{"formula": "MoF3 adsorbed on the Mo (110) facet", "xc": "detailed balance with unit sticking on optB88-vdW//rev-vdW-DF2", "remark": "the same calculation in rev-vdW-DF2 missed its lab check on binding energies; some starts fell apart, so it may be short-lived", "log₁₀ of the desorption rate coefficient in s⁻¹ at 200 °C": -26.3, "log₁₀ of the desorption rate coefficient in s⁻¹ at 300 °C": -18.6, "log₁₀ of the desorption rate coefficient in s⁻¹ at 400 °C": -13.2}